{"formula": "NiHfP2", "sg": "P4/nmm", "case": "cobalt atom occupying a nickel lattice site, 1 out of 8", "xc": "DFT (LDA)", "density of states within about 0.4 eV of the Fermi level [states/eV per atom]": 0.490, "spin polarisation near the Fermi level [%]": -9.39, "net spin moment of the cell [μB]": 1.487, "largest spin moment on one atom [μB]": 0.680}
{"formula": "BaZnIn3", "sg": "I4mm", "xc": "DFT-PBEsol", "density of states within about 0.4 eV of the Fermi level [states/eV per atom]": 0.365}
{"formula": "half-Heusler MgNiSb", "xc": "DFT (LDA)", "density of states within about 0.4 eV of the Fermi level [states/eV per atom]": 0.450}
{"formula": "Sc4RuAg", "sg": "P4/mmm", "case": "neutral Ag-on-Sc antisite (next to 4 Ag and 9 Sc), 24-atom cell", "xc": "hybrid DFT (HSE06)", "density of states within about 0.4 eV of the Fermi level [states/eV per atom]": 0.565}
{"formula": "BaNi3Zn2", "sg": "P6/mmm", "case": "neutral interstitial neon atom, 36 atoms/cell", "xc": "DFT (LDA)", "density of states within about 0.4 eV of the Fermi level [states/eV per atom]": 0.481}
{"formula": "Sr4IrS6", "sg": "R-3c", "xc": "DFT (r2SCAN)", "remark": "doubtful: the average over energy may be far from the value at the Fermi level itself, and can even change the other way", "density of states within about 0.4 eV of the Fermi level [states/eV per atom]": 0.556}
{"formula": "Y4AgSeS2", "sg": "P2/m", "case": "tellurium atom occupying a sulfur lattice site (site 2 of 2), 1 out of 8", "xc": "r2SCAN+SOC", "density of states within about 0.4 eV of the Fermi level [states/eV per atom]": 0.508}
{"formula": "Hf4MoGe3", "sg": "I4/mcm", "xc": "DFT-PBEsol", "density of states within about 0.4 eV of the Fermi level [states/eV per atom]": 0.542}
{"formula": "NiAs-type AlAs", "sg": "P63/mmc", "case": "oxygen atom occupying an arsenic lattice site, 1 out of 18", "xc": "DFT-PBEsol", "density of states within about 0.4 eV of the Fermi level [states/eV per atom]": 0.195}
{"formula": "Ag5Zn2Ga4", "sg": "P-1", "xc": "SOGGA", "density of states within about 0.4 eV of the Fermi level [states/eV per atom]": 0.277}
{"formula": "Y2Rh3Cu", "sg": "R-3m", "case": "silver atom occupying a copper lattice site, 1 out of 4", "xc": "HISS", "density of states within about 0.4 eV of the Fermi level [states/eV per atom]": 0.545}
{"formula": "Au8Cu4Bi", "sg": "C2/m", "case": "neutral gold vacancy (site 2 of 4), 26 atoms/cell", "xc": "hybrid DFT (HSE06)", "density of states within about 0.4 eV of the Fermi level [states/eV per atom]": 0.286}
{"formula": "TaNb4C5", "sg": "R-3m", "case": "neutral Nb vacancy (site 2 of 2), 40-atom cell", "xc": "MVS", "density of states within about 0.4 eV of the Fermi level [states/eV per atom]": 0.304}
{"formula": "Ca3Ta3WN8", "sg": "R-3m", "case": "C substituting for N (6-fold site), 1 in 16", "xc": "DFT-PBEsol", "density of states within about 0.4 eV of the Fermi level [states/eV per atom]": 0.339}
{"formula": "Ca3FeO", "sg": "Pm-3m", "xc": "DFT (r2SCAN)", "density of states within about 0.4 eV of the Fermi level [states/eV per atom]": 1.237, "spin polarisation near the Fermi level [%]": -60.29, "largest spin moment on one atom [μB]": 3.040}
{"formula": "ScHfRhZn", "sg": "P4mm", "xc": "MS0", "density of states within about 0.4 eV of the Fermi level [states/eV per atom]": 0.643}
{"formula": "V2Nb3Ta2C7", "sg": "R3m", "case": "germanium atom occupying a carbon lattice site (site 6 of 7), with 14.3% germanium", "xc": "DFT (r2SCAN)", "density of states within about 0.4 eV of the Fermi level [states/eV per atom]": 0.448}
{"formula": "Ru2CuAl", "sg": "P4/mmm", "xc": "DFT (r2SCAN)", "density of states within about 0.4 eV of the Fermi level [states/eV per atom]": 0.830}
{"formula": "Hf2TiTe6", "sg": "P-3m1", "case": "neutral Ti vacancy, 36-atom cell", "xc": "DFT (LDA)", "remark": "doubtful: the average over energy may be far from the value at the Fermi level itself, and can even change the other way", "density of states within about 0.4 eV of the Fermi level [states/eV per atom]": 0.363}
{"formula": "BaRhCoSn2", "sg": "P4/nmm", "xc": "BEEF-vdW", "density of states within about 0.4 eV of the Fermi level [states/eV per atom]": 0.896}
{"formula": "Au9CuIn2", "sg": "P4/mmm", "xc": "r2SCAN+SOC", "density of states within about 0.4 eV of the Fermi level [states/eV per atom]": 0.317}
{"formula": "rock-salt HfN", "sg": "Fm-3m", "case": "Ag substituting for Hf, 1 in 27", "xc": "r2SCAN-L", "remark": "doubtful", "density of states within about 0.4 eV of the Fermi level [states/eV per atom]": 0.267}
{"formula": "Zr2InAl", "sg": "I-4m2", "xc": "DFT (LDA)", "density of states within about 0.4 eV of the Fermi level [states/eV per atom]": 0.651}
{"formula": "IrO2", "sg": "P42/mnm", "case": "S substituting for O, 1 in 16", "xc": "DFT-PBEsol", "density of states within about 0.4 eV of the Fermi level [states/eV per atom]": 0.458}